According to HSE06, Hg3VO2F6 [C2/m] has a calculated minimum direct energy gap of 2.65 eV and a calculated E_g (with SOC) of 2.53 eV. At the r2SCAN level, the Mg-Rh-In compound Mg6RhIn2 [P-62m, no. 189] shows a volume per atom of 21 Å3/atom. At the r2SCAN level, Al2(B3O7)(OH) [Pnma, no. 62] shows a shear elastic modulus of 23.0 GPa, a Young's modulus of 58.3 GPa, a Poisson's ratio σ of 0.27, a density of 2.04 g/cc, a bulk modulus B of 27.2 GPa and a universal anisotropic index of 17. At the r2SCAN level, La3AuO6 [P2/m] shows a mean Bader charge on lanthanum atoms of 2.13 e, a mean Bader charge on gold atoms of 1.07 e and a mean Bader charge on oxygen atoms of -1.24 e.